DFT results

Q: What does r²SCAN give for Ti_Si at an a-type edge threading dislocation in carborundum (SiC) in P6_3mc (4H polytype, b = 1/3⟨11-20⟩, line direction [0001], slip plane (1-100), lowest-energy core found, defect spacing 10.1 Å along the line)?
A: The nearest-neighbor distance of Ti in bulk, q = 0 is 2.00 Å, the Löwdin charge of Ti in the bulk, charge state 0 is 1.18 e and the relaxation volume in the bulk, charge state 0 is 5.3 Å^3.

Q: What does r²SCAN give for Ti dopant at an Ge lattice site, 1/2⟨110⟩{001} Lomer edge dislocation, in germanium (Ge) in Fd-3m (Burgers vector 1/2⟨110⟩, line along ⟨110⟩, glide plane (001), core structure: 5/7 ring, one defect per 16.1 Å of line) (remark: the crystal between the cell's cores is strongly sheared)?
A: The nearest-neighbor distance of Ti in bulk, q = 0 is 2.52 Å, the Löwdin charge of Ti in the bulk, charge state 0 is 0.95 e and the relaxation volume in the bulk, charge state 0 is 7.1 Å^3.